{"formula": "rhombohedral copper iron titanium oxide (CuFeTi2O6)", "sg": "No. 146", "case": "neutral titanium vacancy (site 1 of 2), 40-atom cell", "xc": "r2SCAN", "max. atomic spin moment ms [μB]": 3.890}